DFT results

crystal, case, functional, remark, result
O2_ads → 2 O_ads on Ru(0001) (CO precoverage = 5.9 nm⁻²), lateral cell area: 1.02 nm², harmonic transition-state theory on RPBE//rev-vdW-DF2, "any barrier to entering the layer is left out; no saddle, as the path falls straight to the products", "log10 of the reaction probability per collision from the gas (300 °C, if the layer doesn't block it) 0.0"
"Si(100)-(2×1) with every dimer capped by one OH and one H, the OH groups aligned on one side of the row", "Si atom (bonded to 2 F, and to O of the surface) of intact adsorbed SiF2, at a coverage of 0.85/nm²", r2SCAN on r2SCAN+rVV10 geometries, "the surface is metastable, as it has a lower form; at best metastable, as a reacted form is lower", "Bader charge of Si (ground state) 1.74 e; Bader charge of Si (with the core hole, counting its charge) 2.14 e; adsorbate's gain of Bader electrons with the core hole (which overstates the charge transfer) 0.33"
amorphous indium-gallium oxide (1:2 In:Ga), "O atom (neighbours Ga at 1.86 Å (which has 4 O), Ga at 1.93 Å (4 O), Ga at 2.00 Å (5 O)), non-defective cell, melt-quench realization 6, spectrum broadened by 1 eV, photon energies calibrated using the experimental ZnO peak", r2SCAN with half a core hole, such values missed their lab check; a learned potential made the glass, onset of the O K-edge absorption (where the cross-section reaches 0.25 Mb) 533.00 eV; centroid of the O K-edge absorption (over 528 to 548 eV) 539.18 eV; peak energy of the O K-edge absorption (1st of 3 peaks) 535.4 eV; peak energy of the O K-edge absorption (2nd of 3 peaks) 538.6 eV; peak energy of the O K-edge absorption (3rd of 3 peaks) 546.6 eV
zinc blende ZnTe, potassium atom occupying a zinc lattice site, DD-RSH-CAM, a charge may not be stable; this method missed its lab check on levels, zero phonon line (electron capture at charge 0) 2.16 eV; relaxation energy (electron capture at charge 0) 0.65 eV; emission peak if radiative (electron capture at charge 0) 1.52 eV; emission width at 300 K (electron capture at charge 0) 0.44 eV